Task: estimate the TM result for a (010)-oriented surface of K₂AgAuS₂ (space group C2/m, #12) (t_film = 9.5 Å) (remark: doubtful: it includes the strain energy of another functional's geometry).
Answer: E_surf 0.3 J m-2

Task: estimate the HSEsol result for a (100)-oriented surface of ThCr2Si2-type TbFe₂Ge₂ (t_film = 5.9 Å).
Answer: magnetization M 2.2 Bohr magnetons per atom

Task: estimate the PBEsol+SOC result for the (100) surface of BaPt2Al2 (space group P4/nmm) (11.1 Å film) (remark: doubtful: it includes the strain energy of another functional's geometry).
Answer: E_surf 1.0 J m-2

Q: What does GGA-PBEsol give for PuRh₃ (space group Pm-3m, #221)?
A: The lattice parameter a is 3.935 angstrom.
In experiments on it, a = 4.008 Å (AuCu3 type).